Simulation summary

Task: estimate the PBE+D3(BJ) result for a 2D slab of romarchite (SnO) (3 layers).
Answer: electron affinity (EA) 3.79 eV
In the lab, SnO (P4/nmm) shows an electron affinity of 3.8 eV (printed film about 4 nm thick, UPS).

Task: estimate the r²SCAN result for the (101) facet of tetragonal TlInSe₂ (space group I4/mcm) (10.4 Å film).
Answer: electron affinity (EA) 3.44 eV